Relaxed structures from a DFT study of interstitial H in amorphous In-Ti oxide (In:Ti = 5:1)

They can include metastable forms and reference structures, such as a clean host or a free molecule. Learned potentials proposed many of the starting structures, and made any amorphous part.

A periodic cell (HIn50O95Ti10, charge +1), relaxed in r2SCAN:
156
Lattice="12.5482 0 0 0 12.5482 0 0 0 12.5482" pbc="T T T"
Ti 9.478 0.958 0.044
O 1.657 1.298 -0.001
O 7.371 1.32 0.18
In 1.948 8.554 0.245
In 2.743 12.071 0.217
O 11.416 1.416 0.335
In 8.385 8.852 0.329
O 11.041 4.878 0.386
Ti 0.441 5.413 0.399
O 9.014 6.815 0.419
Ti 5.414 9.394 0.473
O 1.937 6.437 0.578
O 11.839 10.879 0.56
O 11.745 7.435 0.658
O 7.045 10.52 0.717
In 5.917 12.435 0.72
O 4.004 8.116 0.832
O 9.407 2.881 0.911
O 4.113 0.902 1.081
In 7.172 5.806 1.124
O 4.419 10.748 1.169
O 6.602 8.003 1.349
O 5.006 5.673 1.505
O 9.337 0.164 1.695
In 11.288 3.137 1.891
O 3.275 3.37 1.944
In 11.43 9.306 1.856
In 12.099 12.486 1.876
In 10.309 6.244 1.97
In 7.887 2.07 2.118
O 9.304 9.494 2.121
O 1.652 12.153 2.089
O 0.298 4.591 2.173
O 1.095 8.989 2.154
O 7.03 3.97 2.428
H 4.058 9.828 2.456
O 6.739 0.289 2.701
In 3.966 7.194 2.732
In 8.179 11.178 2.683
In 3.24 1.157 2.949
In 5.024 3.962 2.9
O 8.267 6.299 2.969
O 11.471 1.455 3.178
O 11.116 7.685 3.31
O 3.775 9.34 3.284
O 10.3 4.495 3.356
O 2.22 6.359 3.35
In 1.93 10.579 3.392
In 1.955 4.265 3.496
In 7.11 7.963 3.548
O 11.873 10.864 3.479
O 6.717 9.991 3.728
O 1.716 2.192 3.819
In 0.658 7.548 3.818
O 4.988 2.086 4.063
O 3.526 11.937 4.11
O 8.385 2.307 4.232
In 8.273 4.62 4.31
O 5.294 7.06 4.34
O 3.917 4.572 4.591
In 6.728 0.969 4.733
In 10.106 1.069 4.715
In 5.043 10.532 4.697
O 8.593 12.057 4.674
O 1.081 9.328 4.94
In 11.399 4.577 5.192
In 10.191 7.586 5.227
O 8.126 7.973 5.336
Ti 12.248 10.837 5.323
O 0.996 12.172 5.259
O 12.237 6.547 5.411
O 0.943 4.134 5.484
In 0.775 1.89 5.613
O 6.686 4.781 5.608
O 11.18 2.543 5.806
O 9.692 5.629 5.92
Ti 4.502 6.135 5.906
In 4.397 2.93 5.963
O 10.806 9.43 5.98
O 10.946 12.083 6.045
O 5.62 12.215 5.982
O 2.804 6.832 6.098
O 3.686 10.127 6.184
In 2.994 12.094 6.211
In 9.151 10.883 6.394
O 2.827 1.659 6.537
O 6.307 2.11 6.691
In 2.186 8.846 6.763
In 1.121 5.71 6.925
O 4.465 4.613 7.202
O 5.155 7.213 7.214
In 7.08 7.902 7.171
O 0.358 10.477 7.242
In 7.162 4.034 7.48
O 7.99 12.315 7.501
O 8.456 9.359 7.566
Ti 6.355 0.431 7.662
O 0.422 1.578 7.692
O 0.66 7.643 7.734
In 11.031 2.75 8.049
O 9.162 3.72 7.953
O 11.912 4.76 7.98
In 11.627 9.031 8.091
O 2.175 12.127 8.131
In 11.978 12.223 8.116
In 9.882 5.69 8.214
O 7.704 6.219 8.353
O 10.366 0.892 8.521
Ti 2.338 1.402 8.605
O 6.057 9.236 8.747
O 5.186 11.906 8.707
O 4.065 2.123 8.766
O 2.798 9.093 8.784
O 2.131 5.44 8.851
O 10.366 7.616 8.993
O 10.506 10.647 8.973
In 4.238 4.403 9.287
O 6.746 1.229 9.411
O 6.402 4.108 9.421
In 4.501 8.081 9.484
In 8.759 0.292 9.597
In 8.865 9.197 9.57
In 1.317 7.467 9.725
In 1.885 10.797 9.772
O 1.607 2.507 9.853
In 0.623 4.394 9.922
Ti 6.004 10.666 9.927
O 0.222 9.311 10.072
O 7.752 10.961 10.094
Ti 4.735 0.807 10.161
O 0.148 12.183 10.184
O 2.999 0.262 10.324
O 11.517 3.081 10.256
Ti 7.261 6.035 10.251
O 5.308 6.341 10.299
O 9.42 5.512 10.367
O 7.686 7.718 10.727
O 8.922 2.119 10.905
O 12.547 6.211 10.883
In 6.902 2.779 11.048
O 2.93 7.622 10.984
In 11.364 10.715 11.072
In 0.156 1.538 11.171
O 3.583 4.406 11.25
O 5.295 9.357 11.222
In 10.613 7.048 11.348
O 5.392 11.974 11.264
O 4.934 2.131 11.406
O 9.938 9.113 11.445
O 9.823 12.227 11.377
In 9.925 3.846 11.477
O 7.221 4.82 11.814
O 2.167 10.372 11.815
O 1.024 3.974 12.09
In 3.94 6.18 12.187
In 3.073 2.796 12.452

A periodic cell (HIn50O95Ti10, charge +1), relaxed in HSE06:
156
Lattice="12.5482 0 0 0 12.5482 0 0 0 12.5482" pbc="T T T"
Ti 9.48 0.956 0.05
O 7.38 1.319 0.177
In 2.743 12.07 0.246
O 11.427 1.399 0.33
In 1.973 8.57 0.262
O 11.041 4.873 0.392
Ti 0.434 5.401 0.392
O 8.99 6.817 0.425
In 8.398 8.857 0.361
Ti 5.425 9.394 0.494
O 1.907 6.452 0.575
O 11.82 10.863 0.564
O 11.695 7.431 0.674
O 7.046 10.514 0.722
In 5.929 12.436 0.701
O 4.007 8.112 0.838
O 9.422 2.861 0.914
O 4.12 0.874 1.105
In 7.149 5.813 1.116
O 4.435 10.735 1.173
O 6.605 8.012 1.357
O 4.989 5.671 1.49
O 9.329 0.144 1.665
In 11.284 3.13 1.895
O 3.291 3.356 1.942
In 11.43 9.296 1.866
In 12.082 12.466 1.875
In 10.291 6.25 1.968
In 7.885 2.072 2.103
O 0.315 4.549 2.146
O 9.314 9.517 2.124
O 1.637 12.148 2.09
O 1.092 8.985 2.155
O 7.016 3.961 2.413
H 4.051 9.826 2.474
O 6.749 0.293 2.69
In 3.943 7.191 2.726
In 8.164 11.175 2.693
In 5.024 3.968 2.905
In 3.257 1.16 2.97
O 8.244 6.293 2.961
O 11.454 1.44 3.156
O 11.117 7.674 3.318
O 3.757 9.348 3.296
O 10.308 4.508 3.354
O 2.202 6.358 3.35
In 1.911 10.579 3.395
In 1.954 4.26 3.491
O 11.888 10.848 3.49
In 7.08 7.946 3.574
O 6.691 9.977 3.737
In 0.656 7.557 3.839
O 1.747 2.197 3.852
O 4.996 2.087 4.071
O 3.501 11.944 4.135
O 8.398 2.295 4.206
In 8.28 4.616 4.29
O 5.278 7.007 4.293
O 3.913 4.552 4.584
In 6.741 0.983 4.715
In 10.117 1.066 4.707
In 5.029 10.559 4.71
O 8.61 12.054 4.66
O 1.088 9.334 4.954
In 11.396 4.586 5.196
In 10.192 7.589 5.226
O 8.133 7.964 5.334
Ti 12.23 10.833 5.336
O 0.955 12.179 5.258
O 12.24 6.552 5.418
O 0.931 4.149 5.482
In 0.785 1.917 5.631
O 6.722 4.724 5.601
O 11.185 2.547 5.792
O 9.707 5.638 5.919
Ti 4.486 6.125 5.897
In 4.401 2.92 5.969
O 10.793 9.429 5.984
O 10.933 12.077 6.039
O 5.708 12.198 5.962
O 2.802 6.831 6.114
O 3.667 10.154 6.191
In 2.896 12.077 6.217
In 9.143 10.892 6.385
O 2.844 1.64 6.558
O 6.304 2.099 6.697
In 2.214 8.83 6.775
In 1.109 5.721 6.933
O 5.208 7.218 7.091
O 4.444 4.618 7.189
In 7.107 7.897 7.18
O 0.33 10.491 7.232
In 7.191 4.015 7.476
O 8.018 12.341 7.503
Ti 6.38 0.419 7.636
O 8.416 9.4 7.569
O 0.419 1.575 7.683
O 0.672 7.659 7.744
In 11.041 2.744 8.042
O 9.184 3.722 7.951
O 11.91 4.755 7.987
In 11.637 9.035 8.098
O 2.134 12.128 8.147
In 11.985 12.229 8.126
In 9.887 5.687 8.221
O 7.715 6.208 8.342
O 10.383 0.894 8.542
Ti 2.359 1.401 8.63
O 5.226 11.921 8.7
O 4.063 2.143 8.787
O 2.797 9.095 8.803
O 6.013 9.239 8.765
O 2.107 5.451 8.86
O 10.357 7.623 8.96
O 10.52 10.629 8.994
In 4.251 4.426 9.278
O 6.756 1.238 9.402
O 6.407 4.114 9.401
In 8.758 0.317 9.601
In 4.487 8.129 9.583
In 8.876 9.2 9.56
In 1.304 7.469 9.737
O 1.589 2.503 9.829
In 1.873 10.798 9.785
In 0.616 4.397 9.92
Ti 6.021 10.676 9.923
Ti 4.765 0.82 10.146
O 0.227 9.316 10.08
O 7.754 10.961 10.07
Ti 7.247 6.036 10.233
O 0.141 12.178 10.2
O 3.034 0.283 10.277
O 11.53 3.076 10.263
O 5.29 6.345 10.263
O 9.43 5.51 10.375
O 7.68 7.696 10.676
O 8.918 2.141 10.915
O 12.529 6.218 10.885
In 6.908 2.796 11.037
O 2.911 7.62 11.005
In 11.346 10.717 11.076
In 0.165 1.531 11.172
O 3.61 4.394 11.247
O 5.401 11.981 11.247
O 5.32 9.379 11.25
O 4.96 2.116 11.413
In 10.594 7.045 11.362
O 9.916 9.101 11.443
O 9.812 12.243 11.371
In 9.951 3.842 11.469
O 7.192 4.844 11.8
O 2.183 10.385 11.824
O 1.038 4.001 12.075
In 3.9 6.161 12.199
O 1.7 1.3 12.505
In 3.11 2.788 12.453

A periodic cell (HIn50O95Ti10, charge -1), relaxed in r2SCAN:
156
Lattice="12.5482 0 0 0 12.5482 0 0 0 12.5482" pbc="T T T"
O 1.64 1.318 0.034
Ti 9.469 0.955 0.068
O 7.337 1.337 0.207
In 2.722 12.047 0.23
O 11.412 1.411 0.348
In 1.819 8.503 0.275
In 8.34 8.9 0.263
O 11.021 4.897 0.375
Ti 0.425 5.4 0.376
O 9.057 6.87 0.379
O 6.498 7.866 0.36
Ti 5.286 9.373 0.371
O 1.914 6.406 0.552
O 11.784 7.489 0.634
O 11.763 10.909 0.586
In 5.878 12.421 0.745
O 9.404 2.872 0.914
O 3.888 8.18 0.862
O 6.953 10.471 0.861
In 7.16 5.901 1.047
O 4.364 10.856 1.031
O 4.109 0.997 1.078
O 5.03 5.793 1.594
O 9.293 0.161 1.703
In 11.282 3.153 1.866
O 3.319 3.474 1.948
In 11.39 9.343 1.893
In 12.136 12.5 1.892
In 10.298 6.298 1.951
In 7.842 2.096 2.115
O 9.258 9.491 2.092
O 1.664 12.136 2.125
O 0.29 4.607 2.163
O 1.041 9.009 2.194
O 7.031 4.02 2.393
H 5.948 8.292 2.449
O 6.706 0.279 2.725
In 8.13 11.161 2.721
O 8.232 6.377 2.909
In 4.061 7.362 2.857
In 3.277 1.197 2.956
In 5.045 4.075 2.951
O 11.502 1.493 3.182
O 10.287 4.537 3.311
O 2.264 6.419 3.312
O 11.117 7.7 3.323
In 2.155 10.505 3.297
In 1.979 4.331 3.465
O 11.772 10.941 3.491
O 3.761 9.265 3.602
O 1.711 2.243 3.733
In 0.701 7.595 3.843
In 7.064 7.978 3.764
O 5.017 2.145 4.046
O 3.571 11.995 4.12
O 8.382 2.343 4.197
O 6.972 10.076 4.223
In 8.265 4.667 4.259
O 3.877 4.591 4.646
O 5.271 6.977 4.595
In 6.73 0.984 4.74
In 10.106 1.105 4.689
In 5.038 10.514 4.71
O 8.616 12.156 4.656
O 1.066 9.415 4.935
In 11.417 4.597 5.116
In 10.219 7.585 5.264
Ti 12.286 10.896 5.271
O 1.006 12.255 5.275
O 0.931 4.164 5.447
O 12.248 6.578 5.406
In 0.732 1.915 5.498
O 8.128 7.695 5.45
O 6.684 4.665 5.561
O 11.164 2.58 5.772
O 9.741 5.59 5.903
In 4.46 2.971 5.95
Ti 4.412 6.15 6.015
O 10.819 9.458 5.958
O 10.947 12.102 6.047
O 5.549 12.301 6.004
O 2.73 6.884 6.118
In 3.033 12.166 6.208
O 3.707 10.223 6.308
In 9.115 10.903 6.31
O 2.797 1.766 6.45
O 6.335 2.131 6.692
In 2.186 8.928 6.766
In 1.091 5.73 6.933
In 7.022 7.892 7.238
O 4.459 4.585 7.267
O 0.409 10.547 7.262
O 5.071 7.199 7.375
In 7.181 4.031 7.471
O 8.428 9.379 7.474
O 7.976 12.314 7.47
O 0.392 1.617 7.603
Ti 6.359 0.466 7.673
O 0.669 7.676 7.729
In 11.032 2.767 8.028
O 9.174 3.715 7.965
O 11.925 4.766 7.989
In 11.659 9.077 8.057
In 11.944 12.24 8.101
In 9.884 5.695 8.183
O 2.278 12.261 8.219
O 7.687 6.131 8.273
Ti 2.274 1.52 8.408
O 10.357 0.919 8.525
O 6.065 9.242 8.729
O 5.179 11.92 8.712
O 4.044 2.046 8.756
O 2.768 9.134 8.816
O 2.117 5.432 8.856
O 10.381 7.634 8.89
O 10.517 10.674 8.953
O 6.791 1.258 9.368
O 6.41 4.088 9.424
In 4.256 4.404 9.353
In 4.491 8.087 9.474
In 8.91 9.216 9.472
In 8.758 0.282 9.599
In 1.318 7.485 9.723
O 1.606 2.479 9.813
In 1.889 10.808 9.843
In 0.612 4.39 9.922
Ti 6.027 10.697 9.891
O 0.179 9.307 10.049
O 7.802 10.927 10.058
Ti 4.677 0.736 10.182
Ti 7.256 6.006 10.204
O 0.144 12.199 10.17
O 11.508 3.078 10.259
O 9.469 5.524 10.327
O 5.325 6.336 10.303
O 7.759 7.683 10.454
O 3.107 12.517 10.637
O 8.917 2.105 10.924
O 12.538 6.221 10.871
In 6.886 2.741 11.048
O 2.935 7.595 10.974
O 5.084 9.529 11.114
In 11.371 10.721 11.083
In 0.165 1.55 11.182
O 5.686 12.082 11.213
O 4.894 2.135 11.342
O 3.615 4.439 11.325
In 10.612 7.076 11.33
O 9.92 9.129 11.402
O 9.82 12.23 11.385
In 9.88 3.861 11.471
O 7.308 4.788 11.796
O 1.917 10.335 11.911
O 1.004 3.956 12.07
In 3.972 6.24 12.255
In 3.103 2.79 12.497

A periodic cell (HIn50O95Ti10, charge -1), relaxed in HSE06:
156
Lattice="12.5482 0 0 0 12.5482 0 0 0 12.5482" pbc="T T T"
Ti 9.47 0.962 0.067
O 7.333 1.357 0.2
In 2.738 12.057 0.234
O 11.431 1.399 0.333
In 1.861 8.538 0.304
In 8.352 8.893 0.288
O 11.032 4.875 0.367
Ti 0.417 5.4 0.366
O 9.038 6.851 0.4
O 6.511 7.884 0.377
Ti 5.307 9.386 0.375
O 1.875 6.449 0.553
O 11.737 10.886 0.588
O 11.728 7.452 0.671
In 5.891 12.429 0.732
O 9.421 2.852 0.92
O 3.905 8.186 0.874
O 6.955 10.468 0.861
In 7.136 5.911 1.049
O 4.382 10.862 1.004
O 4.12 0.993 1.098
O 5.015 5.8 1.611
O 9.277 0.143 1.663
In 11.287 3.14 1.868
O 3.328 3.48 1.942
In 11.381 9.326 1.899
In 12.117 12.476 1.883
In 10.284 6.289 1.961
In 7.838 2.102 2.102
O 0.305 4.576 2.131
O 9.261 9.507 2.09
O 1.647 12.129 2.104
O 1.026 9.005 2.199
O 7.013 4.012 2.397
H 5.943 8.235 2.457
O 6.717 0.293 2.715
In 8.114 11.159 2.722
O 8.21 6.365 2.921
In 4.047 7.378 2.882
In 3.281 1.21 2.964
In 5.037 4.078 2.962
O 11.476 1.468 3.157
O 10.295 4.542 3.312
O 2.252 6.425 3.327
O 11.105 7.692 3.336
In 2.122 10.514 3.304
In 1.978 4.334 3.461
O 11.777 10.926 3.498
O 3.745 9.294 3.583
O 1.718 2.254 3.741
In 7.033 7.962 3.795
In 0.689 7.603 3.852
O 5.011 2.149 4.057
O 3.532 12.01 4.129
O 8.385 2.328 4.179
In 8.263 4.655 4.245
O 6.913 10.073 4.175
O 5.239 6.964 4.61
In 6.729 0.989 4.732
In 10.103 1.095 4.681
O 3.881 4.58 4.657
In 5.008 10.543 4.708
O 8.616 12.143 4.651
O 1.058 9.42 4.939
In 11.411 4.612 5.122
In 10.208 7.596 5.268
Ti 12.257 10.888 5.277
O 0.962 12.259 5.271
O 0.916 4.183 5.442
O 12.25 6.589 5.413
In 0.725 1.93 5.497
O 8.122 7.726 5.461
O 6.73 4.654 5.583
O 11.163 2.583 5.748
O 9.756 5.61 5.91
In 4.457 2.96 5.964
Ti 4.392 6.152 6.031
O 10.806 9.46 5.961
O 10.928 12.096 6.042
O 5.564 12.308 5.991
O 2.728 6.894 6.147
In 2.95 12.157 6.201
O 3.67 10.243 6.293
In 9.105 10.92 6.331
O 2.777 1.764 6.437
O 6.331 2.135 6.688
In 2.174 8.935 6.779
In 1.078 5.748 6.939
O 0.38 10.547 7.242
O 4.397 4.577 7.275
In 7.038 7.881 7.265
O 5.091 7.179 7.361
In 7.218 4.008 7.476
O 8.42 9.395 7.485
O 7.95 12.335 7.461
O 0.378 1.605 7.587
Ti 6.335 0.466 7.667
O 0.676 7.688 7.75
In 11.051 2.752 8.012
O 9.208 3.718 7.963
O 11.942 4.757 7.999
In 11.663 9.077 8.062
In 11.95 12.24 8.108
In 9.901 5.692 8.191
O 2.218 12.249 8.22
O 7.713 6.123 8.281
Ti 2.301 1.5 8.382
O 10.357 0.914 8.521
O 4.096 1.797 8.663
O 5.241 11.866 8.724
O 2.763 9.148 8.826
O 6.08 9.22 8.754
O 2.113 5.477 8.876
O 10.381 7.632 8.863
O 10.537 10.658 8.967
O 6.806 1.257 9.359
O 6.4 4.101 9.402
In 4.291 4.636 9.36
In 4.484 8.139 9.502
In 8.931 9.202 9.471
In 8.751 0.306 9.596
In 1.307 7.499 9.749
O 1.656 2.487 9.766
In 0.634 4.391 9.915
Ti 6.08 10.685 9.906
In 1.882 10.808 9.866
O 7.841 10.919 10.043
O 0.186 9.32 10.055
Ti 4.689 0.689 10.169
Ti 7.277 6.008 10.203
O 5.336 6.377 10.248
O 0.138 12.198 10.181
O 11.551 3.06 10.252
O 9.478 5.509 10.343
O 7.781 7.66 10.453
O 3.146 12.45 10.644
O 8.905 2.134 10.928
O 12.522 6.225 10.871
In 6.867 2.753 11.027
O 2.942 7.597 10.98
O 5.119 9.533 11.132
In 11.351 10.727 11.085
In 0.201 1.545 11.168
O 5.736 12.069 11.204
O 4.884 2.108 11.304
O 3.685 4.463 11.338
In 10.595 7.056 11.364
O 9.917 9.107 11.408
O 9.816 12.257 11.374
In 9.931 3.836 11.452
O 7.25 4.816 11.785
O 1.913 10.346 11.934
O 1.042 4.003 12.043
In 3.925 6.249 12.306
O 1.694 1.341 12.532
In 3.155 2.797 12.485

A periodic cell (HIn50O95Ti10, charge +1), relaxed in r2SCAN:
156
Lattice="12.5482 0 0 0 12.5482 0 0 0 12.5482" pbc="T T T"
Ti 9.471 0.966 0.055
O 1.617 1.324 0.053
O 7.365 1.359 0.175
In 1.915 8.567 0.241
In 2.734 12.104 0.19
In 8.341 8.876 0.325
O 11.403 1.415 0.351
O 11.013 4.888 0.382
Ti 0.41 5.421 0.397
O 8.98 6.84 0.416
O 1.898 6.451 0.561
Ti 5.345 9.441 0.557
O 11.836 10.886 0.566
O 11.712 7.441 0.652
In 5.922 12.481 0.699
O 7.025 10.55 0.764
O 9.397 2.884 0.908
O 3.961 8.158 0.851
O 4.105 0.98 1.02
In 7.144 5.827 1.124
O 4.409 10.878 1.177
O 6.575 8.036 1.379
O 4.983 5.718 1.523
O 9.314 0.167 1.687
In 11.277 3.134 1.891
O 3.257 3.397 1.95
In 11.406 9.313 1.865
In 12.146 12.485 1.889
In 10.283 6.249 1.964
In 7.874 2.09 2.126
O 1.048 8.967 2.137
O 9.288 9.495 2.119
O 1.689 12.117 2.113
O 0.277 4.592 2.168
O 7.004 3.984 2.425
O 6.735 0.306 2.692
In 8.165 11.183 2.685
H 4.201 11.504 2.713
In 3.95 7.274 2.792
In 3.216 1.253 2.879
In 5.006 4.019 2.917
O 8.27 6.283 2.959
O 11.467 1.448 3.176
O 2.208 6.338 3.325
O 11.104 7.678 3.312
In 2.035 10.464 3.34
O 10.289 4.482 3.357
In 1.93 4.273 3.504
O 3.679 9.192 3.538
O 11.871 10.887 3.488
In 7.142 7.95 3.553
O 3.913 11.851 3.61
O 1.669 2.183 3.794
In 0.652 7.523 3.802
O 6.779 9.975 3.811
O 4.946 2.104 4.053
O 8.353 2.298 4.236
In 8.267 4.612 4.315
O 5.348 6.995 4.35
O 3.888 4.575 4.612
In 6.658 0.934 4.718
In 10.09 1.074 4.705
In 5.024 10.311 4.722
O 8.595 12.062 4.679
O 1.031 9.289 4.941
In 11.397 4.561 5.186
In 10.215 7.578 5.244
O 1.26 12.063 5.177
O 8.148 7.915 5.349
Ti 12.347 10.848 5.288
O 12.24 6.525 5.406
O 0.944 4.111 5.495
In 0.785 1.861 5.608
O 6.674 4.75 5.609
O 11.185 2.53 5.804
O 9.698 5.611 5.927
Ti 4.511 6.144 5.911
In 4.402 2.953 5.968
O 10.824 9.439 5.981
O 11.037 12.1 6.003
O 5.442 12.23 5.97
O 2.801 6.832 6.101
O 3.641 10.164 6.211
In 3.155 12.126 6.346
In 9.198 10.888 6.378
O 2.827 1.662 6.514
O 6.295 2.089 6.67
In 2.16 8.837 6.747
In 1.12 5.704 6.922
O 4.478 4.628 7.22
O 5.155 7.253 7.193
In 7.089 7.9 7.172
O 0.378 10.499 7.256
O 7.944 12.29 7.449
In 7.154 4.026 7.484
O 8.427 9.392 7.552
Ti 6.341 0.435 7.67
O 0.424 1.569 7.684
O 0.642 7.638 7.733
In 11.017 2.753 8.04
O 9.151 3.722 7.966
O 11.905 4.756 7.985
In 11.624 9.043 8.079
In 11.954 12.221 8.117
In 9.873 5.695 8.211
O 2.191 12.15 8.187
O 7.694 6.217 8.35
O 10.322 0.888 8.453
Ti 2.307 1.424 8.622
O 5.157 11.912 8.711
O 4.035 2.127 8.752
O 2.78 9.092 8.778
O 6.045 9.246 8.784
O 2.118 5.44 8.856
O 10.347 7.633 8.976
O 10.495 10.66 8.956
In 4.231 4.442 9.305
O 6.745 1.241 9.376
O 6.391 4.115 9.42
In 4.487 8.114 9.53
In 8.751 0.305 9.59
In 8.851 9.211 9.554
In 1.304 7.467 9.723
In 1.853 10.786 9.776
O 1.583 2.515 9.876
In 0.593 4.405 9.922
Ti 5.997 10.683 9.953
O 0.199 9.314 10.076
O 7.749 10.981 10.089
Ti 4.712 0.829 10.157
O 11.495 3.071 10.247
Ti 7.247 6.047 10.248
O 0.127 12.197 10.186
O 5.29 6.352 10.299
O 2.987 0.291 10.39
O 9.409 5.524 10.363
O 7.669 7.731 10.713
O 8.911 2.128 10.89
O 12.519 6.223 10.872
In 6.901 2.799 11.046
O 2.915 7.636 10.991
In 11.344 10.725 11.08
In 0.136 1.547 11.193
O 3.56 4.436 11.265
In 10.585 7.066 11.349
O 5.295 9.403 11.29
O 5.418 12.021 11.251
O 4.929 2.176 11.364
O 9.908 9.134 11.439
O 9.821 12.248 11.365
In 9.909 3.854 11.47
O 7.208 4.838 11.814
O 2.16 10.385 11.813
O 0.992 3.982 12.084
In 3.912 6.204 12.225
In 3.057 2.812 12.442

A periodic cell (HIn50O95Ti10, charge +1), relaxed in HSE06:
156
Lattice="12.5482 0 0 0 12.5482 0 0 0 12.5482" pbc="T T T"
O 1.652 1.333 0.014
Ti 9.47 0.964 0.066
O 7.373 1.355 0.178
In 2.732 12.105 0.215
O 11.412 1.398 0.348
In 1.938 8.593 0.261
O 11.01 4.881 0.392
Ti 0.399 5.413 0.395
O 8.955 6.844 0.419
In 8.357 8.883 0.363
O 1.861 6.474 0.57
Ti 5.359 9.443 0.575
O 11.817 10.87 0.57
O 11.662 7.435 0.668
In 5.93 12.48 0.684
O 7.028 10.543 0.77
O 9.408 2.863 0.916
O 3.965 8.161 0.856
O 4.109 0.962 1.031
In 7.119 5.837 1.11
O 4.429 10.871 1.175
O 6.578 8.043 1.385
O 4.966 5.717 1.502
O 9.303 0.146 1.66
In 11.271 3.123 1.899
In 11.411 9.303 1.877
In 12.131 12.462 1.892
O 3.274 3.388 1.95
In 10.264 6.254 1.962
In 7.864 2.091 2.117
O 0.289 4.55 2.145
O 1.048 8.966 2.143
O 9.306 9.52 2.123
O 1.671 12.107 2.106
O 6.989 3.978 2.41
O 6.741 0.306 2.687
In 8.152 11.177 2.697
H 4.188 11.508 2.701
In 3.917 7.289 2.789
In 3.242 1.268 2.892
In 5.005 4.042 2.924
O 8.25 6.273 2.947
O 11.448 1.43 3.158
O 2.191 6.335 3.331
O 11.109 7.664 3.318
O 10.295 4.492 3.36
In 2.012 10.472 3.358
In 1.927 4.266 3.498
O 3.661 9.203 3.548
O 11.896 10.871 3.506
In 7.107 7.92 3.578
O 3.902 11.856 3.591
O 1.703 2.181 3.829
In 0.651 7.529 3.824
O 6.758 9.95 3.812
O 4.957 2.114 4.057
O 8.362 2.28 4.215
In 8.273 4.602 4.291
O 5.331 6.919 4.277
O 3.879 4.553 4.609
In 6.658 0.942 4.707
In 10.099 1.067 4.702
In 5.011 10.337 4.712
O 8.606 12.053 4.67
O 1.032 9.282 4.965
In 11.392 4.565 5.194
In 10.223 7.579 5.242
O 1.259 12.035 5.183
O 8.165 7.919 5.337
Ti 12.349 10.842 5.308
O 12.243 6.522 5.413
O 0.934 4.124 5.495
In 0.809 1.893 5.636
O 6.713 4.7 5.601
O 11.194 2.529 5.794
O 9.715 5.621 5.93
Ti 4.495 6.134 5.894
In 4.41 2.949 5.973
O 10.814 9.431 5.995
O 11.031 12.09 5.997
O 5.458 12.233 5.958
O 2.801 6.83 6.122
O 3.633 10.177 6.203
In 9.195 10.886 6.366
In 3.123 12.117 6.374
O 2.85 1.649 6.537
O 6.294 2.083 6.672
In 2.188 8.826 6.761
In 1.111 5.715 6.931
O 5.222 7.275 7.03
O 4.465 4.641 7.206
In 7.131 7.888 7.169
O 0.355 10.512 7.261
O 7.951 12.308 7.428
In 7.186 4.013 7.478
Ti 6.357 0.431 7.65
O 8.388 9.427 7.558
O 0.425 1.554 7.68
O 0.654 7.652 7.745
In 11.028 2.743 8.035
O 9.175 3.722 7.961
O 11.907 4.747 7.993
In 11.631 9.044 8.085
In 11.951 12.224 8.127
In 9.882 5.69 8.219
O 2.178 12.148 8.209
O 7.706 6.203 8.332
O 10.327 0.888 8.468
Ti 2.331 1.422 8.662
O 5.186 11.932 8.709
O 4.034 2.147 8.775
O 2.777 9.09 8.802
O 5.989 9.257 8.803
O 2.096 5.449 8.867
O 10.336 7.638 8.945
O 10.507 10.643 8.977
In 4.245 4.478 9.295
O 6.758 1.248 9.361
O 6.398 4.119 9.399
In 8.858 9.214 9.545
In 8.746 0.33 9.598
In 4.47 8.17 9.648
In 1.291 7.468 9.736
In 1.829 10.781 9.781
O 1.56 2.514 9.856
In 0.585 4.408 9.924
Ti 6.01 10.697 9.943
Ti 4.741 0.844 10.148
O 0.2 9.315 10.09
O 7.749 10.986 10.057
Ti 7.228 6.048 10.224
O 5.273 6.357 10.239
O 0.118 12.192 10.2
O 11.506 3.065 10.255
O 3.018 0.335 10.357
O 9.418 5.521 10.371
O 7.661 7.708 10.653
O 8.904 2.152 10.901
O 12.499 6.23 10.875
In 6.908 2.821 11.038
O 2.892 7.629 11.021
In 11.32 10.728 11.086
In 0.141 1.539 11.195
O 5.423 12.027 11.236
O 3.59 4.422 11.264
O 5.317 9.423 11.317
O 4.963 2.166 11.374
In 10.563 7.064 11.361
O 9.882 9.123 11.437
O 9.806 12.264 11.362
In 9.935 3.85 11.463
O 7.177 4.866 11.796
O 2.178 10.4 11.813
O 1.006 4.018 12.071
In 3.854 6.178 12.251
In 3.099 2.798 12.443
